Computed values

Formula & Symmetry & Case & Method & Remark & Electron affinity [eV] \\
\hline
RbBi2Br7 (rubidium bismuth bromide) & P-1, No. 2 & (100) surface plane, 14.7-Å-thick slab & HISS & - & 3.97 \\
CdHg2S3 & Imm2 & (100) surface, 12.4 Å film & PBEsol & - & 4.95 \\
BaSrCrO4 (barium strontium chromium oxide) & P21/m, No. 11 & (010) surface plane, 11.5-Å-thick slab & r2SCAN & - & 2.28 \\
Cd5OS4(100) surface & I-4m2, No. 119 & 4.1-Å-thick slab & HSE06 & doubtful: the cells may differ in a second way, such as a distortion that only some of them made, so their differences needn't come from the stated change & 3.74 \\
Na4InBr5 (sodium indium bromide) & I4/m, No. 87 & (110) surface plane, 13.5-Å-thick slab & PBEsol & - & 1.79 \\
MgSc2MnO6 (magnesium scandium manganese oxide) & R-3, No. 148 & (11-20) surface plane, 7.9-Å-thick slab & r2SCAN+rVV10 & - & 4.37 \\
ZrTiO4 (zirconium titanium oxide) & P-421m, No. 113 & (100) surface plane, 7.1-Å-thick slab & OFR2 & - & 4.60 \\
Fr2SnI4 (francium tin iodide) & I4/mmm, No. 139 & (100) surface plane, 15.3-Å-thick slab & HISS & - & 3.34 \\
Hf2S3Te & C2/m, No. 12 & 2D sheet, 2 layers thick & r2SCAN & - & 4.94 \\
H3NaO2 & Pbca, No. 61 & 2D sheet, 2 layers thick & LDA & - & 1.61 \\
TlZnCl3 & C2/m & (001) surface, 14.6 Å film & HSE12 & doubtful: the cell may not be fully relaxed & 2.44 \\
ClSbSe & P3m1, No. 156 & 2D sheet, 3 layers thick & TASK & doubtful & 3.81 \\
AlAs3BGa(100) surface & Imm2, No. 44 & 9.4-Å-thick slab & HISS & - & 4.50 \\
AgCd2GaO4 (silver cadmium gallium oxide) & I-42m, No. 121 & (100) surface plane, 7.7-Å-thick slab & r2SCAN+D3(BJ) & - & 6.07 \\
Sr4CaO5 & I4/m & (001) surface, 7.6 Å film & N12-SX & - & 0.97 \\
AlBNP(11-20) surface & P3m1, No. 156 & 9.5-Å-thick slab & r2SCAN & - & 3.25 \\
CdI2-type Br2V & P-3m1, No. 164 & 2D sheet, 4 layers thick & LAK & not the ground state & 2.85 \\
MgZn4S4Se & Imm2 & (100) surface, 3.9 Å film & PBEsol & - & 3.31 \\
Fr2TeS2 & Cmc21 & (110) surface, 12.8 Å film & TASK & - & 1.03 \\
GaInSeTe & P3m1, No. 156 & 2D sheet, 1-layer-thick film & HSE06+D3 & doubtful & 4.54 \\
ScIn3GaN5 (scandium indium gallium nitride) & R3m, No. 160 & (11-20) surface plane, 5.2-Å-thick slab & PBEsol & - & 4.15 \\
ZrF4 & P21/c & (001) surface, 11.5 Å film & HSE06 & - & 4.56 \\
AsGa3NP(100) surface & Imm2, No. 44 & 5.5-Å-thick slab & r2SCAN & - & 4.63 \\
InAl4As3Sb2 & C2 & (100) surface, 14.1 Å film & r2SCAN & doubtful: this method may have relaxed the cell to another structure than the given one & 4.57 \\